First-principles data

DFT-PBEsol run on Sc2Rh4ZnGa in P4/mmm finished: density of states within about 0.4 eV of the Fermi level = 0.341 states/eV per atom
EV93 run on ordered Ta1.5Nb0.5CN in P-6m2, neutral Ta-on-Nb antisite, 32-site supercell finished: density of states within about 0.4 eV of the Fermi level = 0.512 states/eV per atom